compound & case & theory & remark & result \\
\hline
slab model of the orthorhombic Pca21 ZrO2 (100) surface (free-standing, 6 cation layers) & polarization along c, 1×2 supercell, unpassivated, 1 Sn on Zr sites per 51 Å², in the surface cation layer & r2SCAN+rVV10 & not checked against measurements; the doped film is only metastable; the k-mesh can miss a band edge & ionisation energy (face near the dopants) 7.48 eV; ionisation energy (far face) 7.58 eV; electron affinity (face near the dopants) 4.07 eV; electron affinity (far face) 4.17 eV; theoretical band gap (counting any surface states) 3.41 eV \\
slab model of the monoclinic Hf0.5Zr0.5O2 (001) surface (P21/c, free-standing, 6 cation layers) & Hf and Zr in alternate planes, 2×1 cell, bare, doped with 2 N for O and 1 O vacancy per 53 Å² cell, dopants in the second cation layer at the face with the lower vacuum level before doping & r2SCAN+rVV10 & not checked against measurements; the k-mesh can miss a band edge & ionisation energy (face with the higher vacuum level before doping) 7.47 eV; ionisation energy (face with the lower vacuum level before doping) 7.14 eV; electron affinity (face with the higher vacuum level before doping) 3.90 eV; electron affinity (face with the lower vacuum level before doping) 3.57 eV; theoretical band gap (counting any surface states) 3.57 eV \\
slab model of the monoclinic HfO2 (111) surface (P21/c, free-standing, 6 cation layers) & bare, doped with 2 N for O and 1 O vacancy per 49 Å² cell, dopants in the middle layers & one-shot HSE06 on r2SCAN+rVV10 orbitals and geometries & not checked against measurements; the k-mesh can miss a band edge & ionisation energy (mean of both faces) 7.69 eV; electron affinity (mean of both faces) 2.96 eV; theoretical band gap (counting any surface states) 4.73 eV \\
a free-standing (010) film of 6 cation layers cut from polar orthorhombic (Pca21) ZrO2 & polar axis c, 2×1 cell, bare, doped with 1 Sr for Zr and 1 O vacancy per 54 Å² cell, dopants in the middle layers & r2SCAN+rVV10 & not checked against measurements; the k-mesh can miss a band edge & ionisation energy (face with the higher vacuum level) 7.99 eV; ionisation energy (face with the lower vacuum level) 6.80 eV; electron affinity (face with the higher vacuum level) 4.68 eV; electron affinity (face with the lower vacuum level) 3.49 eV; theoretical band gap (counting any surface states) 3.31 eV \\
slab model of the monoclinic HfO2 (001) surface (P21/c, free-standing, 6 cation layers) & 2x1 cell, bare film, Nd-doped at 2 Hf sites with 1 O vacancy, cell area 53 Å², dopants in the 2nd cation layer & one-shot HSE06 on r2SCAN+rVV10 orbitals and geometries & not checked against measurements; the k-mesh can miss a band edge; 4f levels left out & ionisation energy (face near the dopants) 7.15 eV; ionisation energy (far face) 8.18 eV; electron affinity (face near the dopants) 2.46 eV; electron affinity (far face) 3.49 eV; theoretical band gap (counting any surface states) 4.69 eV \\
unsupported (101) thin film of I41/amd anatase TiO2 with a thickness of 6 metal-atom layers & 2×1 supercell, non-passivated, 2 Ga_Ti and 1 V_O in each 39 Å² cell, dopants placed in the interior (middle) layers & one-shot HSE06 on r2SCAN+rVV10 orbitals and geometries & not checked against measurements; the k-mesh can miss a band edge & ionisation energy (face with the higher vacuum level) 8.44 eV; ionisation energy (face with the lower vacuum level) 8.38 eV \\
slab model of the monoclinic Hf0.5Zr0.5O2 (-111) surface (P21/c, free-standing, 6 cation layers) & Lu-doped on Hf sites, 2 Lu and 1 O vacancy per 44 Å² cell, Hf and Zr alternating by plane, bare, dopants in the outermost cation layer & r2SCAN+rVV10 & not checked against measurements; the k-mesh can miss a band edge; 4f levels left out & ionisation energy (face near the dopants) 5.94 eV; ionisation energy (far face) 6.83 eV; electron affinity (face near the dopants) 1.99 eV; electron affinity (far face) 2.88 eV; theoretical band gap (counting any surface states) 3.95 eV \\
unsupported orthorhombic GeO2(001) film (α-PbO2 type, Pbcn, 10 cation layers) & indices defined for lattice constants 4.3, 5.3, 4.8 Å, nothing adsorbed & r2SCAN+rVV10 & the same calculation in HSE06 missed its lab check; the k-mesh can miss a band edge & ionisation energy (from the bulk band edge, mean of both faces) 9.09 eV \\
slab model of the orthorhombic Pca21 HfO2 (100) surface (free-standing, 6 cation layers) & c as the polar axis, adsorbate-free 1×2 supercell of area 51 Å² containing 2 Sc_Hf and 1 V_O, dopants in the second cation layer from the surface & one-shot HSE06 on r2SCAN+rVV10 orbitals and geometries & not checked against measurements; the k-mesh can miss a band edge & ionisation energy (face near the dopants) 8.14 eV; ionisation energy (far face) 8.45 eV; electron affinity (face near the dopants) 2.88 eV; electron affinity (far face) 3.19 eV; theoretical band gap (counting any surface states) 5.25 eV \\
slab model of the orthorhombic Pca21 ZrO2 (001) surface (free-standing, 6 cation layers) & c-axis polar slab, 1×2 periodicity, 2 × (OH⁻ on the positive, H⁺ on the negative face), 1 La_Zr and 1 F_O per 53 Å² cell, dopants in the film's middle layers & one-shot HSE06 on r2SCAN+rVV10 orbitals and geometries & not checked against measurements; sensitive to the arrangement of H; the k-mesh can miss a band edge & ionisation energy (polarization's positive face) 7.58 eV; ionisation energy (polarization's negative face) 7.70 eV; electron affinity (polarization's positive face) 2.39 eV; electron affinity (polarization's negative face) 2.51 eV; theoretical band gap (counting any surface states) 5.19 eV \\
unsupported (101) thin film of I41/amd anatase TiO2 with a thickness of 6 metal-atom layers & 2×1 cell, bare, 1 Ce_Ti per 39 Å² cell, dopants in the middle layers & one-shot HSE06 on r2SCAN+rVV10 orbitals and geometries & not checked against measurements; the k-mesh can miss a band edge & ionisation energy (face with the higher vacuum level) 8.36 eV; ionisation energy (face with the lower vacuum level) 8.32 eV \\
a free-standing (100) film of 6 cation layers cut from polar orthorhombic (Pca21) ZrO2 & polar axis c, 1×2 cell, bare, doped with 1 Mg for Zr and 1 O vacancy per 51 Å² cell, dopants in the second cation layer & r2SCAN+rVV10 & not checked against measurements; the k-mesh can miss a band edge & ionisation energy (face near the dopants) 7.78 eV; ionisation energy (far face) 7.59 eV; electron affinity (face near the dopants) 3.77 eV; electron affinity (far face) 3.58 eV; theoretical band gap (counting any surface states) 4.01 eV \\
unsupported 6-cation-layer slab model of the rutile (P42/mnm) TiO2 (110) surface & 2×1 cell, bare, 2 La and 1 V_O per 38 Å² cell with La substituted for Ti, dopants in the outermost cation layer & one-shot HSE06 on r2SCAN+rVV10 orbitals and geometries & not checked against measurements; the k-mesh can miss a band edge & ionisation energy (face near the dopants) 8.11 eV; ionisation energy (far face) 8.33 eV \\
a free-standing (101) film of 6 cation layers cut from tetragonal (P42/nmc) ZrO2 & indexed on a 3.6 × 3.6 × 5.2 Å cell, bare, doped with 2 Sm for Zr and 1 O vacancy per 45 Å² cell, dopants in the outermost cation layer & one-shot HSE06 on r2SCAN+rVV10 orbitals and geometries & not checked against measurements; the k-mesh can miss a band edge; 4f levels left out & ionisation energy (face near the dopants) 7.27 eV; ionisation energy (far face) 7.86 eV; electron affinity (face near the dopants) 1.79 eV; electron affinity (far face) 2.38 eV; theoretical band gap (counting any surface states) 5.48 eV \\
a free-standing (100) film of 6 cation layers cut from non-polar orthorhombic (Pbcn) ZrO2 & indexed on a 5.0 × 5.6 × 5.2 Å cell, in-plane lattice relaxed, with areas as cut, bare & HSE06 on r2SCAN+rVV10 geometries & not checked against measurements; the Pbcn crystal isn't quite a minimum; the film left that phase as it relaxed, and what it became depends on the search; the k-mesh can miss a band edge & ionisation energy (mean of both faces) 8.27 eV; electron affinity (mean of both faces) 3.26 eV \\
slab model of the orthorhombic Pca21 ZrO2 (001) surface (free-standing, 6 cation layers) & polar axis [001], (1×2) surface cell of 53 Å² with 2 × (OH⁻ adsorbed on the P+ surface, H⁺ on the P− surface) and 2 Dy_Zr + 1 V_O, dopants at the slab center & r2SCAN+rVV10 & not checked against measurements; the doped film is only metastable; sensitive to the arrangement of H; the k-mesh can miss a band edge; 4f levels left out & ionisation energy (polarization's positive face) 6.56 eV; ionisation energy (polarization's negative face) 7.06 eV; electron affinity (polarization's positive face) 2.57 eV; electron affinity (polarization's negative face) 3.07 eV; theoretical band gap (counting any surface states) 3.99 eV \\
unsupported 4-cation-layer slab model of the rutile (P42/mnm) SnO2 (110) surface & 2×1 supercell, 2 × (O adsorbed as peroxide) per 43 Å² cell on each surface & r2SCAN+rVV10 & the same calculation in HSE06 missed its lab check; the k-mesh can miss a band edge & ionisation energy (from the bulk band edge, mean of both faces) 8.54 eV \\
slab model of the orthorhombic Pca21 Hf0.5Zr0.5O2 (100) surface (free-standing, 6 cation layers) & spontaneous polarization along c, alternate-plane Hf/Zr ordering, 1×2 surface cell, unterminated, 2 Dy_Hf and 1 V_O in a 51 Å² cell, dopants in the central cation layers & one-shot HSE06 on r2SCAN+rVV10 orbitals and geometries & not checked against measurements; the doped film is only metastable; the k-mesh can miss a band edge; 4f levels left out & ionisation energy (face with the higher vacuum level before doping) 8.19 eV; ionisation energy (face with the lower vacuum level before doping) 8.42 eV; electron affinity (face with the higher vacuum level before doping) 2.93 eV; electron affinity (face with the lower vacuum level before doping) 3.15 eV; theoretical band gap (counting any surface states) 5.27 eV \\
a free-standing (100) film of 8 cation layers cut from rock salt (Fm-3m) GaN & 2×2 cell, with 2 HF taken up on each face per 36 Å² cell & r2SCAN+rVV10 & not checked against measurements; the film left that phase as it relaxed, and what it became depends on the search; sensitive to the arrangement of H; the k-mesh can miss a band edge & ionisation energy (mean of both faces) 7.46 eV; electron affinity (mean of both faces) 5.68 eV; theoretical band gap (counting any surface states) 1.77 eV \\
substrate-free ZrO2 film 6 cation layers thick, cut parallel to the (101) plane of the tetragonal P42/nmc crystal & orientation given for a 3.6 × 3.6 × 5.2 Å bulk cell, uncapped, scandium doping in the outermost cation plane, 2 Sc in place of Zr with 1 oxygen vacancy per 45 Å² cell & one-shot HSE06 on r2SCAN+rVV10 orbitals and geometries & not checked against measurements; the k-mesh can miss a band edge & ionisation energy (face near the dopants) 7.35 eV; ionisation energy (far face) 7.55 eV; electron affinity (face near the dopants) 2.17 eV; electron affinity (far face) 2.38 eV; theoretical band gap (counting any surface states) 5.17 eV \\
free-standing La2O3 (0001) thin film of 4 cation layers (hexagonal, P-3m1) & indexing cell 3.9 × 3.9 × 6.1 Å, surface cell 2×2, NH3 coverage per face: 1 per 53 Å² & HSE06 on r2SCAN+rVV10 geometries & not checked against measurements; sensitive to the arrangement of H; the k-mesh can miss a band edge & ionisation energy (mean of both faces) 5.26 eV; electron affinity (mean of both faces) 0.75 eV; theoretical band gap (counting any surface states) 4.51 eV \\
slab model of the orthorhombic Pca21 HfO2 (010) surface (free-standing, 6 cation layers) & polar axis c, 2×1 cell, bare, doped with 2 Gd for Hf and 1 O vacancy per 53 Å² cell, dopants in the second cation layer at the face with the higher vacuum level before doping & r2SCAN+rVV10 & not checked against measurements; the k-mesh can miss a band edge; 4f levels left out & ionisation energy (face with the higher vacuum level before doping) 7.71 eV; ionisation energy (face with the lower vacuum level before doping) 8.15 eV; electron affinity (face with the higher vacuum level before doping) 3.37 eV; electron affinity (face with the lower vacuum level before doping) 3.81 eV; theoretical band gap (counting any surface states) 4.34 eV \\
unsupported orthorhombic TiO2(100) film (α-PbO2 type, Pbcn, 6 cation layers) & planes indexed using lattice constants 4.5, 5.5, 4.9 Å, after adsorption of 1 HF on each face of the 27 Å² cell & one-shot HSE06 on r2SCAN+rVV10 orbitals and geometries & this method missed its lab check; sensitive to the arrangement of H; the k-mesh can miss a band edge & ionisation energy (from the bulk band edge, mean of both faces) 8.98 eV \\
slab model of the monoclinic Hf0.5Zr0.5O2 (001) surface (P21/c, free-standing, 6 cation layers) & 2×1 cell with Hf and Zr in alternating planes, unpassivated surfaces, 2 Sc replacing Hf and 1 O vacancy per 53-Å² cell, dopants in the outer cation layer at the side with the lower vacuum level before doping & one-shot HSE06 on r2SCAN+rVV10 orbitals and geometries & not checked against measurements; the k-mesh can miss a band edge & ionisation energy (face with the higher vacuum level before doping) 8.86 eV; ionisation energy (face with the lower vacuum level before doping) 8.15 eV; electron affinity (face with the higher vacuum level before doping) 3.25 eV; electron affinity (face with the lower vacuum level before doping) 2.55 eV; theoretical band gap (counting any surface states) 5.60 eV \\
a free-standing (101) film of 6 cation layers cut from anatase (I41/amd) TiO2 & 2×1 cell, bare, doped with 2 Dy for Ti and 1 O vacancy per 39 Å² cell, dopants in the second cation layer & one-shot HSE06 on r2SCAN+rVV10 orbitals and geometries & not checked against measurements; the k-mesh can miss a band edge; 4f levels left out & ionisation energy (face near the dopants) 7.94 eV; ionisation energy (far face) 8.39 eV \\
slab model of the monoclinic HfO2 (-111) surface (P21/c, free-standing, 6 cation layers) & with 2 H2O taken up on each face, doped with 1 Al for Hf and 1 interstitial H per 44 Å² cell, dopants in the outermost cation layer & one-shot HSE06 on r2SCAN+rVV10 orbitals and geometries & not checked against measurements; sensitive to the arrangement of H; the k-mesh can miss a band edge & ionisation energy (face near the dopants) 6.84 eV; ionisation energy (far face) 7.02 eV; electron affinity (face near the dopants) 1.26 eV; electron affinity (far face) 1.44 eV; theoretical band gap (counting any surface states) 5.57 eV \\
slab model of the monoclinic Hf0.5Zr0.5O2 (001) surface (P21/c, free-standing, 6 cation layers) & 2×1 cell with Hf and Zr in alternating planes, unpassivated surfaces, 2 Ga replacing Hf and 1 O vacancy per 53-Å² cell, dopants in the outer cation layer at the side with the lower vacuum level before doping & r2SCAN+rVV10 & not checked against measurements; the k-mesh can miss a band edge & ionisation energy (face with the higher vacuum level before doping) 7.87 eV; ionisation energy (face with the lower vacuum level before doping) 7.88 eV; electron affinity (face with the higher vacuum level before doping) 3.72 eV; electron affinity (face with the lower vacuum level before doping) 3.73 eV; theoretical band gap (counting any surface states) 4.15 eV \\
(100) slab in vacuum with 7 cation layers cleaved from bulk rock-salt MgO (space group Fm-3m) & p(3×3), clean surfaces, 1 Sr on Mg sites per 79 Å², dopants one cation layer below the surface & one-shot HSE06 on r2SCAN+rVV10 orbitals and geometries & not checked against measurements; the k-mesh can miss a band edge & ionisation energy (face near the dopants) 6.29 eV; ionisation energy (far face) 6.25 eV; electron affinity (face near the dopants) 1.21 eV; electron affinity (far face) 1.17 eV; theoretical band gap (counting any surface states) 5.08 eV \\
free-standing wz-GaN(10-10) (bulk space group P6_3mc, thickness of 6 cation layers) & 2×1 cell, bare, 1 Al_Ga per 33 Å² cell, dopants in the middle layers & r2SCAN+rVV10 & not checked against measurements; the k-mesh can miss a band edge & ionisation energy (mean of both faces) 5.94 eV; electron affinity (mean of both faces) 3.92 eV; theoretical band gap (counting any surface states) 2.02 eV \\
unsupported 6-cation-layer slab model of the rutile (P42/mnm) TiO2 (110) surface & 2×1 cell, bare, 1 Al on Ti sites and 1 F on O sites per 38 Å² cell, dopants in the middle layers & r2SCAN+rVV10 & not checked against measurements; the k-mesh can miss a band edge & ionisation energy (face with the higher vacuum level) 7.70 eV; ionisation energy (face with the lower vacuum level) 7.49 eV; electron affinity (face with the higher vacuum level) 5.52 eV; electron affinity (face with the lower vacuum level) 5.32 eV; theoretical band gap (counting any surface states) 2.17 eV \\
a free-standing (001) film of 6 cation layers cut from antipolar orthorhombic (Pbca) ZrO2 & indexed on a 10.1 × 5.3 × 5.1 Å cell, bare, doped with 2 Y for Zr and 1 O vacancy per 53 Å² cell, dopants in the outermost cation layer & r2SCAN+rVV10 & not checked against measurements; includes a lasting rearrangement of the host; the k-mesh can miss a band edge & ionisation energy (face near the dopants) 6.82 eV; ionisation energy (far face) 6.85 eV; electron affinity (face near the dopants) 3.08 eV; electron affinity (far face) 3.11 eV; theoretical band gap (counting any surface states) 3.74 eV \\
slab model of the monoclinic Hf0.5Zr0.5O2 (-111) surface (P21/c, free-standing, 6 cation layers) & Hf and Zr in alternating planes, unpassivated surfaces, 2 Nd replacing Hf and 1 O vacancy per 44-Å² cell, dopants centrally placed & r2SCAN+rVV10 & not checked against measurements; the k-mesh can miss a band edge; 4f levels left out & ionisation energy (face with the higher vacuum level) 6.80 eV; ionisation energy (face with the lower vacuum level) 6.43 eV; electron affinity (face with the higher vacuum level) 3.31 eV; electron affinity (face with the lower vacuum level) 2.93 eV; theoretical band gap (counting any surface states) 3.50 eV \\